Simulation summary

GGA-PBEsol predicts that Ti$_{2}$V$_{3}$CN$_{4}$ (space group P$\bar{6}$m2) has a D(E) averaged from about 0.2 eV below to about 0.2 eV above E$_{F}$ of 0.506 states/eV per atom, a DOS spin polarization near E$_{F}$ of 12.43 %, a G$_{Hill}$ of 164.8 GPa, an isotropic Young's modulus in the Voigt–Reuss–Hill (VRH) scheme of 419.2 GPa, an elastic tensor component C$_{11}$ of 550.0 GPa and an elastic tensor component C$_{12}$ of 191.2 GPa.